Simulation summary

Calculations on a (100) film of calcium diazenide (thickness ≈ 9 Å, Mg substituted for the outermost Ca) with GGA-PBE yield a vacuum work function of 2.91 eV. With GGA-PBEsol, we obtain for an arsenic atom occupying a sulfur lattice site in a sheet of ordered WSe$_{1.5}$S$_{0.5}$ (25% As substitution) (remark: doubtful) a vacuum work function of 5.18 eV. Calculations on the (110) surface of MnCo2Pd [P4mm] (5.8 Å film) with GGA-PBE yield a vacuum work function of 4.55 eV. With GGA-PBEsol, we obtain for the hexagonal silicon carbide (10$\bar{1}$0) surface [P6$_{3}$/mmc] (thickness t = 9.9 Å) a vacuum work function of 6.06 eV. Experimentally, SiC (hexagonal (listed as wurtzite), P63mc) has a work function of 4.4 eV. Calculations on a (110) film of TiO2 (about 12 Å thick, with Se for the outermost O) with HSEsol (remark: doubtful: this k-mesh is coarse for a metal) yield a vacuum work function of 4.71 eV. Calculations on the tetragonal RuCoPtNi (110) surface [P4mm] (thickness t = 3.7 Å) with GGA-PBEsol yield a vacuum work function of 5.23 eV. Calculations on the cubic nickel(II) sulfide (110) surface [Fm$\bar{3}$m] (thickness t = 9.9 Å) with GGA-PBEsol yield a vacuum work function of 5.02 eV. Calculations on the cubic Mn$_{3}$Al (110) surface [Fm$\bar{3}$m] (thickness t = 8.1 Å) with GGA-PBE (remark: not the ground state; doubtful) yield a vacuum work function of 4.83 eV. Calculations on the (010) surface of ZrTiNiSi3 [Amm2] (5.6 Å film) with r²SCAN yield a vacuum work function of 4.40 eV. Calculations on the (001) surface of tetragonal WSi2 [I4/mmm] (11.7 Å film) with PW91 yield a vacuum work function of 4.51 eV. Measurements on WSi2 (I4/mmm) find a work function of 4.7 eV (approximate mid-value of reported values). With GGA-PBEsol, we obtain for the C14 TaCr$_{2}$ (10$\bar{1}$0) surface (thickness t = 8.4 Å) (remark: doubtful) a vacuum work function of 4.36 eV. Calculations on the hexagonal Mo$_{3}$CrN$_{4}$ (11$\bar{2}$0) surface [P$\bar{6}$m2] (thickness t = 7.0 Å) with GGA-PBE (remark: doubtful) yield a vacuum work function of 4.24 eV. With GGA-PBE, we obtain for the (001) surface of GaHg [P213] (5.7 Å film) a vacuum work function of 4.29 eV. Calculations on the (10-10) surface of ZrTiN2 [R-3m] (5.3 Å film) with LDA yield a vacuum work function of 4.04 eV. With r²SCAN, we obtain for the orthorhombic InGaS$_{2}$Te (010) surface [Imm2] (thickness t = 11.2 Å) (remark: doubtful: the cell's symmetry or starting geometry may have kept it from a lower structure) a vacuum work function of 5.57 eV. With GGA-PBE, we obtain for the monoclinic TiW$_{4}$ (100) surface [C2/m] (thickness t = 12.8 Å) a vacuum work function of 4.44 eV. Calculations on the (100) surface of PtNi5 [Cmmm] (3.6 Å film) with GGA-PBE yield a vacuum work function of 5.14 eV. Calculations on the (100) surface of ThSb2 [P4/nmm] (10.9 Å film) with GGA-PBEsol yield a vacuum work function of 4.07 eV. With GGA-PBEsol, we obtain for the (001) surface of IrSn4 [Ccce] (6.3 Å film) a vacuum work function of 4.21 eV. With PBE+D3(BJ), we obtain for the (100) surface of AuAl [P21/m] (19.1 Å film) a vacuum work function of 4.37 eV. With rSCAN, we obtain for the tetragonal ordered In$_{0.5}$Ga$_{0.5}$Bi (001) surface [P4$_{2}$/nmc] (thickness t = 9.9 Å) a vacuum work function of 4.66 eV. Calculations on a (001) film of ThSb (about 13 Å thick) with r2SCAN+rVV10 yield a vacuum work function of 3.70 eV. Calculations on the cubic TiCo (110) surface [Pm$\bar{3}$m] (thickness t = 6.2 Å) with LDA yield a vacuum work function of 4.05 eV. With GGA-PBE, we obtain for the tetragonal WGeSi (110) surface [I4mm] (thickness t = 4.6 Å) a vacuum work function of 4.49 eV. Calculations on the hexagonal Fe$_{3}$Ge$_{2}$ (11$\bar{2}$0) surface [P$\bar{6}$m2] (thickness t = 3.9 Å) with r²SCAN (remark: doubtful) yield a vacuum work function of 4.57 eV. With GGA-PBEsol, we obtain for the trigonal Ni$_{2}$Ga$_{3}$ (0001) surface [P$\bar{3}$m1] (thickness t = 9.9 Å) a vacuum work function of 4.42 eV. With GGA-PBEsol, we obtain for the (110) surface of rock-salt CrN [Fm-3m] (8.6 Å film) (remark: not the ground state; doubtful: the cells may be in different spin or electronic states, so their differences needn't come from the stated change) a vacuum work function of 4.74 eV. Calculations on the rhombohedral Hf$_{4}$C$_{3}$N (11$\bar{2}$0) surface [R$\bar{3}$m] (thickness t = 6.6 Å) with GGA-PBE yield a vacuum work function of 3.24 eV. With WC, we obtain for the (010) surface of PtNiSi2 [Pmn21] (10.8 Å film) a vacuum work function of 4.83 eV. Calculations on the rock-salt tantalum carbide (110) surface (thickness t = 11.1 Å) with GGA-PBE yield a vacuum work function of 4.09 eV. When TaC (Fm-3m) is measured, the work function is 3.8 eV. With HSEsol, we obtain for a (001) film of thorium digermanide (around 10 Å in thickness) (remark: doubtful: this k-mesh is coarse for a metal) a vacuum work function of 3.65 eV. Calculations on the (001) surface of NiCu4 [C2/m] (16.3 Å film) with r2SCAN+rVV10 yield a vacuum work function of 4.47 eV.